First-principles data

- ordered PbS0.2Te0.8 in C2/m, (010) slab, 6.7 Å thick: r2SCAN meta-GGA ionisation energy 4.49 eV
- Y2Se3 in C2/c, (010) slab, 12.0 Å thick: DFT (PBEsol) ionisation energy 5.47 eV
- ThCu2P2 in P-3m1, (11-20) slab, 5.9 Å thick: HSE12s ionisation energy 4.04 eV
- BaBi2O6 in Fddd, (010) surface, 4.0 Å film: r2SCAN meta-GGA ionisation energy 6.96 eV
- ordered RbCl0.8I0.2 in C2/m, (100) slab, 13.6 Å thick: r2SCAN meta-GGA ionisation energy 4.65 eV
- Rb2KRhF6 in Fm-3m, (110) slab, 9.4 Å thick: r2SCAN meta-GGA ionisation energy 4.93 eV
- CuInO3 in R3m, (11-20) surface, 5.1 Å film: HSE06 hybrid DFT ionisation energy 6.71 eV
- ZrBrCl, Se substituting for Cl in a sheet, 25% Se: HSE06 hybrid DFT (remark: doubtful) ionisation energy 4.99 eV